the aqueous cleavage of the Ge-O bond of Ge(OH)3-OGe(OH)3 (a cluster model of GeO2) by Cl⁻, 3 further explicit waters, etchant at 1 mol/L, associative path by PBE0-D3(BJ)/SMD//B3LYP-D4 (remark: this method missed its lab check) → ΔG_RC relative to isolated reactants (T = 25 °C) -9.4 kJ mol⁻¹, G_rel of the 1st TS (forming Ge–Cl bond, 25 °C, zero at separated reactants) 23.5 kJ mol⁻¹, ΔG(INT) vs. separated reactants (adduct, 25 °C) 15.6 kJ mol⁻¹, relative free energy of TS2 at 25 °C (Ge-O cleavage, separated reactants taken as zero) 64.9 kJ mol⁻¹, Gibbs free energy of the product complex relative to the separated reactants at 25 °C 17.9 kJ mol⁻¹
clean Mo(110), ordered monolayer of the thiol C8H18S (R-SH → RS* + ½ H2, R = octyl), 4.09 molecules/nm², 2 per cell by rev-vdW-DF2 (remark: this kind of calculation missed its lab check; such changes were mostly too negative) → overlayer-induced change in work function ΔW -1.96 eV
the reaction SiBr2N(CH3)2* → SiBrN(CH3)2* + Br* on Si-terminated tetragonal MoSi2(112) by harmonic transition-state theory on optB88-vdW//rev-vdW-DF2 (remark: the same calculation in rev-vdW-DF2 missed its lab check on barriers) → log10 k_fwd (s⁻¹) at 200 °C 11.5, log10 k_fwd (s⁻¹) at 300 °C 11.7, log10 k_fwd (s⁻¹) at 400 °C 11.8, log10 of the reverse reaction rate per site in s⁻¹ at unit coverages and 300 °C 9.5
NiSi in Pnma, freestanding 1.26-nm-diameter nanowire oriented along the [001] direction, 58 atoms per unit cell, composition Ni29Si29, T = 300 K, transport along the wire axis by PBEsol on rescaled r2SCAN geometries (remark: not checked against measurements; partly reconstructed from the ideal cut) → Sharvin conductance at a Fermi-level offset of -0.2 eV 3.69 G₀, Sharvin conductance at a Fermi-level offset of -0.1 eV 4.55 G₀, Sharvin conductance at a Fermi-level offset of +0.1 eV 5.82 G₀, Sharvin conductance at a Fermi-level offset of +0.2 eV 5.05 G₀
gas-phase reaction SiH2(NH2Me) → SiH2 + MeNH2 by a collision-limit estimate on r2SCAN-D4//PBE0-D3(BJ) (remark: not checked against measurements) → common logarithm of an upper bound on the high-pressure-limit rate constant in s⁻¹ at 200 °C 1.9, common logarithm of an upper bound on the high-pressure-limit rate constant in s⁻¹ at 300 °C 4.6, common logarithm of an upper bound on the high-pressure-limit rate constant in s⁻¹ at 400 °C 6.4
aluminum on the Si sublattice at the Σ11 (113)[1-10] symmetric tilt grain boundary in fluorite CoSi2, number of solute atoms per unit GB area = 2.13 nm⁻² by PBEsol + Landauer transport (remark: the same calculation in r2SCAN missed its lab check on pure metals' clean boundaries; may not be converged) → additional specific resistance due to the solute -0.39 fΩ m², AR 1.48 fΩ m², electron reflection coefficient R (mean) 54.6 %, area-normalized Landauer conductance 0.3678 ×10¹⁵ S/m²
reaction cod* → cyclo[CCH2CH2CHCHCH2CH2CH]* + H* on Ru(0001), cod: 1,5-cyclooctadiene by harmonic transition-state theory on rev-vdW-DF2 (remark: this method missed its lab check on barriers) → log10 k_fwd (s⁻¹) at 200 °C 12.5, log10 k_fwd (s⁻¹) at 300 °C 12.6, log10 k_fwd (s⁻¹) at 400 °C 12.7, log10 of the reverse reaction rate per site in s⁻¹ at unit coverages and 300 °C 7.9, log10 of the fraction of gas-phase collisions with the surface that lead to reaction at 300 °C 0.0
4H-CSi, F at the C position next to an interstitial O atom, 4H polytype, charge +1, on the C site with 4 Si at 1.89 Å, atom: O with 2 Si at 1.64 Å and 1 F at 2.07 Å, part of the defect by r2SCAN ΔSCF (remark: such values missed their lab check) → O 1s BE shift referenced to the oxygen-on-carbon defect with charge +2 -2.51 eV, initial-state term of ΔE_B(O 1s) (reference: O on the C site, defect charge +2) -3.45 eV, final-state contribution to the O 1s core-level shift relative to O on the C site in charge state +2 0.94 eV
wz-GaN, (0001) growth plane, +2% biaxial strain by r2SCAN+rVV10 → effective coordination number of Ga 4.0, mean interatomic distance from Ga to its bonded neighbors 1.964 Å, effective coordination number of N 4.0, mean interatomic distance from N to its bonded neighbors 1.964 Å
methylated amorphous SiO2 with 2.8 × 10¹⁴ Si-CH3/cm² and 1.4 × 10¹⁴ OH/cm² (SiOCH model), reaction O-H* + Ru(PhEt)(Et-chd) → O-Ru(PhEt)(Et-chd·H)* (Ru(PhEt)(Et-chd) = (1-ethyl-1,4-cyclohexadiene)(ethylbenzene)ruthenium) at a full inhibitor layer of acetic acid (bound by AcOH + OH* → C2H3O2* + H2O; 0.7 per nm²), 1.45 nm² periodic slab model by r2SCAN+rVV10 (remark: not checked against measurements; one patch of a glass that a learned potential made; the slab may have a lower form) → transition-state energy relative to the separated reactants 1.11 eV, ΔE_TS, inhibited minus uninhibited surface, each at its best site 0.62 eV, energy change of reaction from isolated reactants to adsorbed products 0.13 eV
hydroxylated monoclinic ZrO2 (-111) facet with 4.5 μ-OH groups per nm², Hf atom (in Cl2HHfO; bonded to O and 2 Cl, and to 3 O of the surface) of the adsorbed product of the step O-HfCl3* + H2O → O-HfCl2(OH)* + HCl (earlier: HfCl4 binds at O-H and loses Cl as HCl), at a coverage of 0.75/nm² by PBEsol ΔSCF on r2SCAN+rVV10 geometries (remark: not checked against measurements; the product may have lower forms; less sure for a transition metal in a compound) → Hf 4f7/2 CLS relative to Hf coordinated to 4 Cl in an isolated HfCl4 molecule -3.22 eV
gas-phase reaction GeF4 + H2O → GeF3(OH) + HF by transition-state theory on ωB97M-V//PBE0-D3(BJ) (remark: not checked against measurements; the barrier from the reactants' complex may be much higher) → base-10 logarithm of the per-molecule reaction rate in s⁻¹ at 200 °C and p(co-reactant) = 100 Pa -2.4, base-10 logarithm of the per-molecule reaction rate in s⁻¹ at 300 °C and p(co-reactant) = 100 Pa -1.5, base-10 logarithm of the per-molecule reaction rate in s⁻¹ at 400 °C and p(co-reactant) = 100 Pa -0.8
initially bare Ir(111), after adsorbing 15.7 Cl per nm², 0.76 nm² cell by RPBE//r2SCAN+rVV10 (remark: a rebuilt layer, which a real surface needn't reach; r2SCAN+rVV10 missed its lab check on level shifts) → work function (WF) 6.90 eV, work function change relative to the unmodified surface 1.54 eV
ionizing electron–SeH(CF3) collision producing SeH + CF3⁺ + 2e in the gas phase by r2SCAN-D4//ωB97X-D3(BJ) (remark: not checked against measurements) → thermochemical reaction threshold ΔE(0 K) 11.71 eV
gas-phase reaction Sb(NiPr2)3 → Sb(NHiPr)(NiPr2)2 + propene by transition-state theory on r2SCAN-D4//PBE0-D3(BJ) (remark: not checked against measurements) → log10(k∞/s⁻¹) at 200 °C -15.1, log10(k∞/s⁻¹) at 300 °C -10.1, log10(k∞/s⁻¹) at 400 °C -6.7
the transition state of the gas-phase ligand exchange Ru(EtCp)2 + Al(CH3)3 → Ru(EtCp)(CH3) + Al(EtCp)(CH3)2, singlet path, step 2 of 2 by ωB97X-D3(BJ) → magnitude of ν_imag 87 cm⁻¹, internuclear distance R(Ru–Al) of the additional bond between the two reactant fragments 2.55 Å, Mayer bond index of the additional Ru–Al bond joining the two reactants 0.41, sum of Hirshfeld charges on the atoms of the first reactant 0.28 e
gaseous VBr2, name: vanadium dibromide by ωB97X-D3(BJ) → V Hirshfeld charge 0.42 e, Hirshfeld net atomic charge on each bromine -0.21 e, Hirshfeld N_α − N_β for the V atom 2.98, Hirshfeld spin density on each bromine atom 0.01
amorphous InGaZnO4 (cooled at 270 K/ps), Ga atom (bonded to 4 O; 3.38 Å from the defect) at an O vacancy (charge +2; the missing O was bonded to 1 In and 3 Zn; nearest metals Zn at 1.9 Å, Zn at 2.1 Å, In at 2.6 Å, Zn at 2.9 Å and Ga at 3.3 Å) by LAK on r2SCAN geometries (remark: such values missed their lab check; a learned potential made the glass; includes a lasting rearrangement of the glass) → ⁷¹Ga quadrupolar coupling constant C_Q 31.6 MHz
dissociative electron ionisation of an isolated NbF2Cl molecule giving neutral NbFCl, F⁺ and 2 outgoing electrons by CCSD(T)//ωB97X-D3(BJ) (remark: not checked against measurements) → thermochemical reaction threshold ΔE(0 K) 23.19 eV
PtCl + O⁻ channel of DEA to gaseous PtOCl by CCSD(T)//ωB97X-D3(BJ) (remark: not checked against measurements; some of this molecule's thresholds have a large triples correction; a ground state's spin is unsure) → thermochemical reaction threshold ΔE(0 K) 2.69 eV
amorphous HfO2 film surface carrying 6.7 fluorine atoms per nm², ligand transfer F* + NbCl5 → Cl* + NbFCl4, which hands Cl to a top Hf atom (originally bonded to 5 F and 1 O), in-plane supercell area: 1.19 nm2 by transition-state theory on RPBE//r2SCAN+rVV10 (remark: r2SCAN+rVV10 missed its lab check on barriers; a higher saddle may lie on the way; a lower path may exist; one patch of a glass that a learned potential made; the barrier may be largely the molecule's release from another site; the products lie above the transition state; the surface is metastable, as it has a lower form) → log10 of the rate of passing over the activation barrier in s⁻¹ per available site, gas reactant at 1 Torr, 150 °C -15.7, log10 of the rate of passing over the activation barrier in s⁻¹ per available site, gas reactant at 1 Torr, 250 °C -12.9, log10 of the rate of passing over the activation barrier in s⁻¹ per available site, gas reactant at 1 Torr, 350 °C -10.9
(Mg, Zr)-codoped w-GaN with Mg on 8.33% and Zr on 8.33% of cation sites, (0001) epitaxial film, +2% biaxial strain, alloy modeled by one Ga40Mg4Zr4N48 SQS by PBEsol (remark: not checked against measurements) → κ_⊥ (static, perpendicular to c, fixed strain) 11.40, ε_zz (static, z ∥ c) at constant strain 13.89
TiCp adsorbed on N/Ti-terminated TiN(100) by optB88-vdW//rev-vdW-DF2 (remark: the same calculation in rev-vdW-DF2 missed its lab check) → formation energy relative to Ti(s), CH4(g) and H2(g) 5.07 eV
SiH2OC(CH3)(CHC(CH3)(O))(ads) on Ni(111) by optB88-vdW//rev-vdW-DF2 (remark: the same calculation in rev-vdW-DF2 missed its lab check; some starts fell apart, so it may be short-lived) → reaction energy of formation from gaseous CH4, H2O, SiH4 and H2 2.53 eV